Calculated properties

According to r2SCAN+rVV10, Cs₂CoS₂ (No. 72) (remark: without LO-TO splitting) has an ω_max(Γ) of 307 cm-1.
According to r2SCAN+U, FrTiVF₆ (No. 74) (remark: has imaginary modes; without LO-TO splitting) has an ω_max(Γ) of 546 cm-1.
According to r2SCAN+rVV10, Sc2S3-type Lu₂Se₃ (remark: without LO-TO splitting) has an ω_max(Γ) of 212 cm-1.
At the r²SCAN level, BaSr₂Si₃O₉ (No. 2) (remark: without LO-TO splitting) shows an ω_max(Γ) of 1045 cm-1.
According to r2SCAN+U, KCr₃(SO₄)₂(OH)₆ (No. 166) (remark: without LO-TO splitting) has an ω_max(Γ) of 3636 cm-1.
According to r2SCAN+U, MnBPO (Pmc21) (remark: without LO-TO splitting) has an ω_max(Γ) of 945 cm-1.
At the r²SCAN level, double perovskite Sr₂YSbO₆ (remark: without LO-TO splitting) shows an ω_max(Γ) of 743 cm-1.
According to r²SCAN, NaVTeO5 (P21/c) (remark: without LO-TO splitting) has an ω_max(Γ) of 965 cm-1.